First-principles data

We ran r2SCAN on V₂MgB₆ (space group P6/mmm, #191) (spin-orbit: if heavy) and found that its ρ(300 K) for 8 nm × 8 nm wire (r2SCAN, SOC-corrected where applicable) is 25.2 uOhm cm.
We ran r2SCAN on Na2BaO (space group I4/mmm) (spin-orbit: if heavy) and found that its ρ(300 K) for 8 nm × 8 nm wire (r2SCAN, SOC-corrected where applicable) is 23.2 uOhm cm.
When Rb₃O (space group P6₃/mcm, #193) (spin-orbit: if heavy) is calculated with r2SCAN, the ρ(300 K) for 8 nm × 8 nm wire (r2SCAN, SOC-corrected where applicable) is 63.4 uOhm cm.
We ran r2SCAN on Zn₂Rh₃Si (space group P-3m1, #164) (spin-orbit: if heavy) and found that its ρ(300 K) for 8 nm × 8 nm wire (r2SCAN, SOC-corrected where applicable) is 19.4 uOhm cm.
When LiCa4Ni3H12 (space group Im-3m) (spin-orbit: if heavy) is calculated with r2SCAN, the ρ(300 K) for 8 nm × 8 nm wire (r2SCAN, SOC-corrected where applicable) is 17.7 uOhm cm.
When Al₄RhCa (space group Pmma, #51) (spin-orbit: if heavy) is calculated with r2SCAN, the ρ(300 K) for 8 nm × 8 nm wire (r2SCAN, SOC-corrected where applicable) is 24.9 uOhm cm.
We ran r2SCAN on TiZrScB₆ (space group P6mm, #183) (spin-orbit: if heavy) and found that its ρ(300 K) for 8 nm × 8 nm wire (r2SCAN, SOC-corrected where applicable) is 22.7 uOhm cm.
When Pd₃B₂ (space group R-3c, #167) (spin-orbit: if heavy) is calculated with r2SCAN, the ρ(300 K) for 8 nm × 8 nm wire (r2SCAN, SOC-corrected where applicable) is 39.2 uOhm cm.